crystal, symmetry, experimental value, method, result
PbBiMnO4 (lead bismuth manganese oxide), P-42_1c, -, Boltzmann equation in r²SCAN+U, "proportion of κ_lat due to intermode phonon tunnelling at 300 K (Boltzmann transport, r²SCAN+U) 42.10 %; mean relative phonon linewidth at 300 K (BTE, r2SCAN+U) 5.07 %"
TaC, P63/mmc, "TaC (Fm-3m): bulk modulus 330 GPa (298 K, isothermal)", r²SCAN, bulk modulus 333 GPa
intermetallic Li2Al, Immm, -, r²SCAN, volume per atom 16.6 A^3/atom
intermetallic TiCu3, P4/nmm, -, r²SCAN, density 7.71 g cm⁻³; formation energy with respect to competing phases 73 meV atom⁻¹; cohesive energy 4.12 eV atom⁻¹; electronic density of states at the Fermi level N(E_F) 0.40 per eV per atom